First-principles data

monoclinic hafnium tin oxide Hf3SnO8 [P2, #3]; Boltzmann equation in r2SCAN; wave-like tunneling fraction of the lattice thermal conductivity at 300 K from the Boltzmann transport equation with r2SCAN 2.68 %; ratio of maximum to minimum directional lattice thermal conductivity at 300 K from the Boltzmann transport equation with the r2SCAN functional 1.55; minimum principal component of κph(300 K) from the BTE at the r²SCAN level 8.49 W/mK; mean phonon Γ/ω (r2SCAN, 300 K) 1.3 %; BTE-calculated mean phonon thermal conductivity κph at 300 K using the r²SCAN functional 11.41 W/mK
monoclinic silver gold oxide AgAuO2 [P2_1/c, #14]; Boltzmann equation in r2SCAN; wave-like tunneling fraction of the lattice thermal conductivity at 300 K from the Boltzmann transport equation with r2SCAN 1.86 %; ratio of maximum to minimum directional lattice thermal conductivity at 300 K from the Boltzmann transport equation with the r2SCAN functional 1.61; minimum principal component of κph(300 K) from the BTE at the r²SCAN level 5.59 W/mK; mean ratio of phonon line width to phonon frequency at 300 K (DFT-BTE, r2SCAN) 1.32 %; Tr(κL)/3 (r2SCAN, T = 300 K) 6.75 W/mK
monoclinic Br2HfS2 [C2/m, #12]; Boltzmann equation in r2SCAN+D4; wave-like tunneling fraction of the lattice thermal conductivity at 300 K from the Boltzmann transport equation with r2SCAN 2.52 %; BTE-calculated mean phonon thermal conductivity κph at 300 K using the r²SCAN functional 3.55 W/mK; r2SCAN+vdW average phonon linewidth-to-frequency ratio at 300 K 1.7 %; minimum principal component of κph(300 K) from the BTE at the r²SCAN level 0.64 W/mK; κ_lat anisotropy (most conductive over least conductive direction) at T = 300 K in r2SCAN with a dispersion correction 9.3
orthorhombic calcium oxide CaO3 [Aea2, #41]; Boltzmann equation in r2SCAN; wave-like tunneling fraction of the lattice thermal conductivity at 300 K from the Boltzmann transport equation with r2SCAN 13.38 %; ratio of maximum to minimum directional lattice thermal conductivity at 300 K from the Boltzmann transport equation with the r2SCAN functional 1.14; minimum principal component of κph(300 K) from the BTE at the r²SCAN level 2.76 W/mK; mean phonon Γ/ω (r2SCAN, 300 K) 5.7 %; Tr(κL)/3 (r2SCAN, T = 300 K) 3 W/mK
tetragonal magnesium cadmium zinc selenide MgCd2ZnSe4 [I-4, #82]; Boltzmann equation in r2SCAN+rVV10; wave-like tunneling fraction of the lattice thermal conductivity at 300 K from the Boltzmann transport equation with r2SCAN 2.00 %; ratio of maximum to minimum directional lattice thermal conductivity at 300 K from the Boltzmann transport equation with the r2SCAN functional 1.09; minimum principal component of κph(300 K) from the BTE at the r²SCAN level 4.80 W/mK; mean ratio of phonon line width to phonon frequency at 300 K (DFT-BTE, r2SCAN) 1.50 %; BTE-calculated mean phonon thermal conductivity κph at 300 K using the r²SCAN functional 5.07 W/mK
trigonal lanthanum manganese tin sulfide La6MnSn2S14 [P3, #143]; Boltzmann equation in r2SCAN; wave-like tunneling fraction of the lattice thermal conductivity at 300 K from the Boltzmann transport equation with r2SCAN 16.51 %; mean phonon Γ/ω (r2SCAN, 300 K) 3.0 %
InNbO4 [P2/c]; Boltzmann equation in r2SCAN; wave-like tunneling fraction of the lattice thermal conductivity at 300 K from the Boltzmann transport equation with r2SCAN 3.94 %; ratio of maximum to minimum directional lattice thermal conductivity at 300 K from the Boltzmann transport equation with the r2SCAN functional 1.81; minimum principal component of κph(300 K) from the BTE at the r²SCAN level 6.84 W/mK; mean phonon Γ/ω (r2SCAN, 300 K) 1.7 %; Tr(κL)/3 (r2SCAN, T = 300 K) 9.78 W/mK
tetragonal Ga2SiTe [I-42d, #122]; Boltzmann equation in r2SCAN+rVV10; wave-like tunneling fraction of the lattice thermal conductivity at 300 K from the Boltzmann transport equation with r2SCAN 0.82 %; ratio of maximum to minimum directional lattice thermal conductivity at 300 K from the Boltzmann transport equation with the r2SCAN functional 1.15; minimum principal component of κph(300 K) from the BTE at the r²SCAN level 11.13 W/mK; mean ratio of phonon line width to phonon frequency at 300 K (DFT-BTE, r2SCAN) 0.59 %; BTE-calculated mean phonon thermal conductivity κph at 300 K using the r²SCAN functional 12.21 W/mK